Simulation summary

bare TiO2-terminated tetragonal SrTiO3(001) after adsorption of 0.8 HBr per nm², 1.21 nm² cell; r2SCAN+rVV10 (remark: from a provisional projection); mean H-O ICOHP for added H bonded to 1 O: -9.45 eV; average covalent bond order ICOBI between H and O for newly added H bonded to 1 O: 0.78